Calculated properties

[DFT (r2SCAN)] V3W2Mo3 (Immm): PDOS(EF) of vanadium 3d orbitals per eV per atom of V = 0.51, PDOS(EF) of tungsten 5d orbitals per eV per atom of W = 0.29, PDOS(EF) of molybdenum 4d orbitals per eV per atom of Mo = 0.39